Computed values

An O atom (bonded to 1 In, 1 Ga and 2 Zn; 3.69 Å from the defect) at interstitial H (charge +1; as a hydroxyl; nearest metals Zn at 2.5 Å, Zn at 2.6 Å, In at 2.8 Å, Zn at 2.9 Å and Zn at 3.0 Å) in a-In–Ga–Zn–O with cation ratio In:Ga:Zn = 2:1:2 was studied in HSE06 on r2SCAN geometries (remark: such values missed their lab check; a learned potential made the glass), where its C_Q(¹⁷O) equals 3.70 MHz.
An O atom (bonded to 1 In, 1 Ga and 1 Zn; 3.12 Å from the defect) at interstitial H (charge +1; as a hydroxyl; nearest metals Zn at 2.5 Å, In at 2.5 Å, Zn at 2.7 Å, In at 2.8 Å and Ga at 3.5 Å) in a-In–Ga–Zn–O with cation ratio In:Ga:Zn = 3:1:2 was studied in r²SCAN (remark: such values missed their lab check; a learned potential made the glass; includes a lasting rearrangement of the glass; the sign means little, as η is near 1), where its C_Q(¹⁷O) equals -4.19 MHz and its EFG asymmetry parameter η equals 0.99.
Within HSE06 on r2SCAN geometries, an O atom (bonded to 2 Ga and 1 Zn; 2.68 Å from the defect) at interstitial H (charge -1; as H on metal; nearest metals Ga at 1.6 Å, Zn at 2.1 Å, Ga at 2.6 Å, Zn at 2.7 Å and Ga at 3.1 Å) in a-In–Ga–Zn–O with cation ratio In:Ga:Zn = 1:1:2 (remark: such values missed their lab check; a learned potential made the glass; usually not the lowest form at this charge) is found to have a C_Q(¹⁷O) of 5.14 MHz.
An O atom (bonded to 3 Ga at 1.88 to 1.91 Å) in amorphous phase of InGaZnO4 (270 K/ps quench) (pristine structure from quench run 2) was studied in r2SCAN with semicore states (remark: such values missed their lab check; a learned potential made the glass), where its C_Q(¹⁷O) equals 5.27 MHz.